Simulation summary

| compound | case | theory | remark | result |
|---|---|---|---|---|
| gaseous ZnH(tBu) | name: (tert-butyl)hydridozinc | B2GP-PLYP-D3(BJ)//ωB97X-D3(BJ) | not checked against measurements | vertical ionization energy 8.65 eV; adiabatic ionization energy 7.99 eV |
| gaseous CBr2I | name: dibromoiodomethyl radical | r2SCAN-D4//ωB97X-D3(BJ) | not checked against measurements | vertical ionization energy 7.80 eV; vertical electron affinity 0.90 eV; adiabatic electron affinity 2.32 eV; anion vertical detachment energy 3.09 eV |
| gaseous PO2Cl | name: chlorodioxophosphorus | B2GP-PLYP-D3(BJ)//ωB97X-D3(BJ) | not checked against measurements | vertical ionization energy 12.51 eV; adiabatic ionization energy 12.15 eV; vertical electron affinity 0.58 eV; adiabatic electron affinity 2.13 eV; anion vertical detachment energy 3.41 eV |
| gaseous Ru(MeCp)(dmpd) | name: (2,4-dimethylpentadienyl)(methylcyclopentadienyl)ruthenium | r2SCAN-D4//ωB97X-D3(BJ) | not checked against measurements | vertical ionization energy 6.90 eV; adiabatic ionization energy 6.45 eV |
| gaseous SeH(OtBu) | name: (tert-butoxo)hydridoselenium | CCSD(T)//ωB97X-D3(BJ) | not checked against measurements | vertical ionization energy 8.87 eV; adiabatic electron affinity 0.58 eV; anion vertical detachment energy 2.17 eV |
| gaseous GeMe3(NMe2) | name: (dimethylamino)trimethylgermane | r2SCAN-D4//ωB97X-D3(BJ) | not checked against measurements | vertical ionization energy 7.55 eV; adiabatic ionization energy 6.97 eV |
| gaseous SiH3(iPr-amd) | name: (N,N'-diisopropylacetamidinato)silane | ωB97M-V//ωB97X-D3(BJ) | not checked against measurements | vertical ionization energy 7.95 eV; adiabatic ionization energy (the cation is rearranged) 7.12 eV |
| gaseous LaF | name: lanthanum monofluoride | PBE0-D3(BJ)//ωB97X-D3(BJ) | not a one-electron transition, so may not be a spectrum's first strong band | vertical ionization energy 5.61 eV |
| gaseous SnEt | name: ethyltin | PBE0-D3(BJ)//ωB97X-D3(BJ) | not checked against measurements | vertical ionization energy 6.73 eV; adiabatic ionization energy 6.70 eV; vertical electron affinity 0.94 eV; adiabatic electron affinity 0.99 eV; anion vertical detachment energy 1.00 eV |
| gaseous SiMe3(iPr) | name: isopropyltrimethylsilane | ωB97M-V//ωB97X-D3(BJ) | not checked against measurements | vertical ionization energy 9.53 eV; adiabatic ionization energy 8.45 eV |
| gaseous WMe3 | name: trimethyltungsten | ωB97M-V//ωB97X-D3(BJ) | not checked against measurements | vertical ionization energy 7.16 eV |
| gaseous AlHBr | name: bromohydridoaluminium | B2GP-PLYP-D3(BJ)//ωB97X-D3(BJ) | not checked against measurements | vertical ionization energy 8.16 eV; vertical electron affinity 1.14 eV; adiabatic electron affinity 1.60 eV; anion vertical detachment energy 1.99 eV |
| gaseous RhI2 | name: rhodium diiodide | PBE0-D3(BJ)//ωB97X-D3(BJ) | not checked against measurements; a ground state's spin is unsure | vertical ionization energy 8.84 eV; adiabatic ionization energy (the cation is rearranged) 8.79 eV; adiabatic electron affinity 3.40 eV |
| gaseous GaBr3 | name: gallium tribromide | CCSD(T)//ωB97X-D3(BJ) | - | vertical ionization energy 10.92 eV |
| gaseous SiEtCl3 | name: trichloro(ethyl)silane | CCSD(T)//ωB97X-D3(BJ) | not checked against measurements | vertical ionization energy 11.27 eV; adiabatic ionization energy 10.24 eV; anion vertical detachment energy 2.44 eV |
| gaseous HfH2Cl2 | name: dichlorodihydridohafnium | r2SCAN-D4//ωB97X-D3(BJ) | not checked against measurements | vertical ionization energy 10.79 eV; adiabatic ionization energy (the cation is rearranged) 8.99 eV; vertical electron affinity 0.71 eV; adiabatic electron affinity 0.93 eV; anion vertical detachment energy 1.54 eV |
| gaseous FeF(CO)4 | name: tetracarbonylfluoroiron | B2GP-PLYP-D3(BJ)//ωB97X-D3(BJ) | not checked against measurements | vertical ionization energy 9.12 eV; vertical electron affinity 2.29 eV |
| gaseous SiF3(NCO) | name: trifluoro(isocyanato)silane | B2GP-PLYP-D3(BJ)//ωB97X-D3(BJ) | not checked against measurements | vertical ionization energy 12.59 eV; adiabatic ionization energy 11.98 eV; adiabatic electron affinity 0.19 eV; anion vertical detachment energy 2.07 eV |
| gaseous Se(OH)(OMe) | name: hydroxo(methoxo)selenium | B2GP-PLYP-D3(BJ)//ωB97X-D3(BJ) | not checked against measurements | vertical ionization energy 8.86 eV; adiabatic ionization energy 8.39 eV; adiabatic electron affinity 0.76 eV; anion vertical detachment energy 2.80 eV |
| gaseous SiH2(iPr) | name: dihydrido(isopropyl)silicon | ωB97M-V//ωB97X-D3(BJ) | not checked against measurements | vertical ionization energy 7.85 eV; adiabatic ionization energy 6.81 eV; vertical electron affinity 0.77 eV; anion vertical detachment energy 1.78 eV |
| gaseous RhBr | name: rhodium monobromide | ωB97M-V//ωB97X-D3(BJ) | not checked against measurements; includes a large, rough spin-orbit shift | vertical ionization energy 8.80 eV; adiabatic ionization energy 8.78 eV |
| gaseous CoH(CO)3 | name: tricarbonylhydridocobalt | CCSD(T)//ωB97X-D3(BJ) | not checked against measurements; a large triples correction | vertical ionization energy 7.96 eV; adiabatic ionization energy 7.82 eV |
| gaseous SnCl(NMe2) | name: chloro(dimethylamido)tin | B2GP-PLYP-D3(BJ)//ωB97X-D3(BJ) | not checked against measurements | vertical ionization energy 8.48 eV; vertical electron affinity 0.45 eV; adiabatic electron affinity 0.79 eV; anion vertical detachment energy 1.43 eV |
| gaseous Si(OH)(OtBu)3 | name: tris(tert-butoxy)(hydroxy)silane | ωB97M-V//ωB97X-D3(BJ) | not checked against measurements | vertical ionization energy 9.73 eV; adiabatic ionization energy 9.00 eV |
| gaseous ReO3Br | name: bromotrioxorhenium | PBE0-D3(BJ)//ωB97X-D3(BJ) | not checked against measurements | vertical ionization energy 11.76 eV; adiabatic ionization energy 11.67 eV; vertical electron affinity 1.60 eV; adiabatic electron affinity 1.97 eV; anion vertical detachment energy 2.61 eV |
| gaseous Ti(NCO)4 | name: tetrakis(isocyanato)titanium | r2SCAN-D4//ωB97X-D3(BJ) | not checked against measurements | vertical ionization energy 10.13 eV; adiabatic ionization energy 10.25 eV; vertical electron affinity 1.92 eV; adiabatic electron affinity 2.47 eV; anion vertical detachment energy 3.01 eV |
| gaseous Ru(CO)4(OH2) | name: aquatetracarbonylruthenium | B2GP-PLYP-D3(BJ)//ωB97X-D3(BJ) | not checked against measurements | vertical ionization energy 8.17 eV; adiabatic ionization energy 7.17 eV; vertical electron affinity 0.84 eV; adiabatic electron affinity (the anion is in loosely held pieces) 2.00 eV; anion vertical detachment energy (the anion is in loosely held pieces) 3.34 eV |
| gaseous SiEtF3 | name: ethyltrifluorosilane | B2GP-PLYP-D3(BJ)//ωB97X-D3(BJ) | not checked against measurements | vertical ionization energy 12.05 eV; adiabatic ionization energy 10.80 eV |
| gaseous PbCl3 | name: lead trichloride | ωB97M-V//ωB97X-D3(BJ) | not checked against measurements | vertical ionization energy 10.09 eV; adiabatic ionization energy 9.22 eV; vertical electron affinity 4.20 eV; adiabatic electron affinity 4.80 eV; anion vertical detachment energy 5.15 eV |
| gaseous ZrCl3 | name: zirconium trichloride | PBE0-D3(BJ)//ωB97X-D3(BJ) | - | vertical ionization energy 8.06 eV |
| gaseous Zr(NEtMe) | name: (ethylmethylamido)zirconium | ωB97M-V//ωB97X-D3(BJ) | not checked against measurements; a ground state's spin is unsure | vertical ionization energy 5.79 eV; adiabatic ionization energy (the cation is rearranged) 5.65 eV; vertical electron affinity 0.28 eV; adiabatic electron affinity 0.44 eV |
| gaseous NH | name: imidogen | B2GP-PLYP-D3(BJ)//ωB97X-D3(BJ) | not checked against measurements | vertical ionization energy 13.55 eV; vertical electron affinity 0.24 eV; adiabatic electron affinity 0.24 eV; anion vertical detachment energy 0.24 eV |